First-principles data

Ta(NH$_3$)F$_5$* → TaF$_5$* + NH$_3$* on the N-terminated ε-TaN(10-11) surface; optB88-vdW//rev-vdW-DF2 (remark: the same calculation in rev-vdW-DF2 missed its lab check; the barrier may be far too high, as the path may not begin at the reactant's lowest pose); activation energy (E$_a$) relative to the adsorbed reactant state: 1.31 eV
*CH$_3$C(O)O → *CH$_2$C(O)O + *H over Rh(211); rev-vdW-DF2 (remark: this method missed its lab check); activation energy (E$_a$) relative to the adsorbed reactant state: 1.10 eV